Calculated properties

Compound & Symmetry & experimental value & Functional & Remark & E$_f$ [eV per atom] \\
\hline
monoclinic Ti$_3$V$_2$C$_5$ & #12 & - & HSE06 & - & -0.85 \\
tetragonal ZnSnSb$_2$ & #122 & - & PET-OMat-S (machine-learned potential) & - & -0.05 \\
hexagonal BaAl$_3$GaO$_7$ & #173 & - & HSE06 & - & -2.90 \\
MgS & P42/mnm & MgS (Fm-3m): formation enthalpy = -346 kJ/mol (298.15 K) & r2SCAN & - & -1.63 \\
orthorhombic ordered CaLaIr$_4$As$_{2.5}$P$_{1.5}$ & #44 & - & OFR2 & doubtful: it includes the strain energy of another functional's geometry & -0.74 \\
monoclinic B$_3$PAsSb & #8 & - & PBEsol & - & 0.03 \\
tetragonal LaPdCuSn$_2$ & #129 & - & BLYP & doubtful: it includes the strain energy of another functional's geometry & -0.51 \\
hexagonal Ba$_3$As$_2$Bi & #189 & - & PET-OMAD-S (machine-learned potential) & - & -0.97 \\